r²SCAN predicts that Na3Np3PuS8 (R-3m, rhombohedral) has an occupation n_3p per S atom of 4.7 and an occupied S 3p band center relative to the Fermi level of -3.09 eV. r2SCAN+U predicts that Ni5Sb(PO4)6 (R3) has an occupation n_3p per P atom of 1.0, an occupied P 3p band centre relative to the VBM of -5.25 eV, an occupation n_2p per O atom of 5.0 and an occupied O 2p band centre relative to the VBM of -3.16 eV. r²SCAN predicts that UNi2In (Fm-3m) has an occupation n_6d per U atom of 3.3, an occupied U 6d band center relative to the Fermi level of -2.87 eV, an occupation n_5f per U atom of 2.9, an occupied U 5f band center relative to the Fermi level of -0.82 eV, an occupation n_3d per Ni atom of 8.8 and an occupied Ni 3d band center relative to the Fermi level of -1.97 eV. r2SCAN+U+rVV10 gives Mn2H2I7 (P1, triclinic) an occupation n_3d per Mn atom of 5.3, an occupied Mn 3d band center relative to the Fermi level of -4.12 eV, an occupation n_1s per H atom of 0.7, an occupied H 1s band center relative to the Fermi level of -5.19 eV, an occupation n_5p per I atom of 5.3 and an occupied I 5p band center relative to the Fermi level of -1.89 eV. r²SCAN predicts that Sc2AuAs (Cmcm) has an occupation n_3d per Sc atom of 1.8, an occupied Sc 3d band center relative to the Fermi level of -2.30 eV, an occupation n_5d per Au atom of 9.6, an occupied Au 5d band center relative to the Fermi level of -5.13 eV, an occupation n_4s per As atom of 1.6 and an occupied As 4s band center relative to the Fermi level of -10.93 eV. r2SCAN+rVV10 gives alpha-BiI (C2/m) an occupation n_6s per Bi atom of 1.9, an occupied Bi 6s band centre relative to the VBM of -10.39 eV, an occupation n_6p per Bi atom of 2.8, an occupation n_5p per I atom of 5.2 and an occupied I 5p band centre relative to the VBM of -2.63 eV. r²SCAN predicts that Ti4SbN2S (P-6m2, hexagonal) has an occupation n_2p per N atom of 4.2, an occupied N 2p band center relative to the Fermi level of -5.48 eV, an occupation n_3p per S atom of 4.7 and an occupied S 3p band center relative to the Fermi level of -5.24 eV. r2SCAN+rVV10 gives CdZn3Te4 (P-43m, cubic) an occupation n_4d per Cd atom of 10, an occupied Cd 4d band centre relative to the VBM of -8.40 eV, an occupation n_3d per Zn atom of 10, an occupied Zn 3d band centre relative to the VBM of -6.88 eV, an occupation n_5s per Te atom of 1.9 and an occupied Te 5s band centre relative to the VBM of -11.09 eV.